Calculated properties

With PBEsol, we obtain for the (0001) surface plane of Nb2BSe (P63/mmc) a work function of 4.94 eV.
With r2SCAN, we obtain for the (112) surface plane of Pd6ZnBi (P4/mmm) a work function of 4.70 eV.
Calculations on the (101) surface plane of NbO2 (I41/amd) with r2SCAN yield a work function of 4.09 eV.
With r2SCAN+rVV10, we obtain for the (100) surface of Zn4Al2Te5 (I41/amd) a work function of 3.90 eV.